Cr2C [I4/mcm] by HSE12 => calculated electronic band gap 0.00 eV
In₂NbVO₈ [No. 12], superlattice period 2 + 2 by r²SCAN => calculated electronic band gap 3.42 eV
Ru₄SiGe [No. 14], superlattice period 2 + 2 by HSE => calculated electronic band gap 0.00 eV
NaAgCd₂In₂S₆ [No. 6], superlattice period 1 + 1 by TASK => calculated electronic band gap 1.60 eV
Sr₂LiCuP₂ [No. 25], superlattice period 2 + 2 by HSE12 => calculated electronic band gap 0.81 eV
AgAuIn4 [P-6m2], 1 + 1 superlattice by SOGGA => calculated electronic band gap 0.00 eV
In3Ga3P4As2 [C222], 2 + 2 superlattice by MS2 => calculated electronic band gap 1.00 eV
BiInP₂ [No. 160] by HSE => calculated electronic band gap 0.00 eV
PtAuAl [No. 65], superlattice period 1 + 1 by HSE => calculated electronic band gap 0.00 eV
Cu₆InSn [No. 123], superlattice period 1 + 1 by r²SCAN => calculated electronic band gap 0.00 eV
NiIrGe2 [Pmc21], 1 + 1 superlattice by optB86b-vdW => calculated electronic band gap 0.00 eV
Po₂Bi₂S, atomically thin sheet, 2L, parallel, top-layer Po over bottom-layer S by HSE12 => calculated electronic band gap 0.88 eV
TiCoPtAl [Pmma] by v2-sregTM => calculated electronic band gap 0.00 eV
Hf₄Au₂AlIn [No. 123], superlattice period 1 + 1 by HSE => calculated electronic band gap 0.00 eV
B2 HfRh by DFT-LDA => calculated electronic band gap 0.00 eV; vs experiment: HfRh (phase not stated): band gap 0 eV (a metal, no gap)
ScTaN2 [R3m] by TPSS => calculated electronic band gap 0.00 eV
BaSrMg₄Cu₂In₂ [No. 99], superlattice period 1 + 1 by vdW-DF2 => calculated electronic band gap 0.00 eV
TiGe [No. 62] by MGGAC => calculated electronic band gap 0.00 eV
AgAuC2O6 [R-3], 1 + 1 superlattice by AM05 => calculated electronic band gap 0.00 eV
3C-SiC [F-43m] by TASK => calculated electronic band gap 1.97 eV; vs experiment: band gap 2.2 eV (3C, 298 K)
SrPtSi2Ge [I4mm] by HSE => calculated electronic band gap 0.00 eV
molybdenum monoarsenide [No. 109] by HSE => calculated electronic band gap 0.00 eV
SrCaPt₄Sb₄ [No. 99], superlattice period 1 + 1 by DFT-LDA => calculated electronic band gap 0.00 eV
PtRhIn₄ [No. 123], superlattice period 1 + 1 by r²SCAN => calculated electronic band gap 0.00 eV
Fe₃CoPdPt [No. 10], superlattice period 1 + 1 by GGA-PBEsol => calculated electronic band gap 0.00 eV
VWBC [Pmm2], 2 + 2 superlattice by DFT-LDA => calculated electronic band gap 0.00 eV
Sc₄ZrTiO₂ [No. 187], superlattice period 1 + 1 by AM05+U => calculated electronic band gap 0.00 eV
CdZn₂SeTe₂ [No. 21] by HSE => calculated electronic band gap 0.74 eV
Zn₄TeSSe₂ [No. 17], superlattice period 2 + 2 by GW (G₀W₀@HSE06) (remark: doubtful: differences from other cells or methods may come from unequal k-meshes, smearings or other settings) => calculated electronic band gap 2.50 eV
NiPtAl₄ [No. 123], superlattice period 1 + 1 by HSEsol => calculated electronic band gap 0.00 eV
V2Fe [I4/mmm] by LDA (VWN) => calculated electronic band gap 0.00 eV
TaNbS₄ [No. 164], superlattice period 1 + 1 by PBEsol+DMFT => calculated electronic band gap 0.00 eV